{"compound": "a free-standing (111) film of 5 cation layers cut from polar orthorhombic (Pca21) Hf0.5Zr0.5O2", "system": "polar axis c, Hf and Zr in alternate planes, with 4 HF taken up on each face per 45 Å² cell", "method": "one-shot HSE06 on r2SCAN+rVV10 orbitals and geometries", "remark": "this method missed its lab check; some molecules are loosely bound and turn easily; sensitive to the arrangement of H; the k-mesh can miss a band edge", "ionisation energy (from the bulk band edge, polarization's positive face) [eV]": 7.15}